First-principles data

an adlayer of AlF on Ir(100), 1.19 nm² cell by r2SCAN+rVV10//rev-vdW-DF2 (remark: not checked against measurements) => coverage-averaged adsorption energy at 13.4/nm², per adsorbate, negative when stable -4.50 eV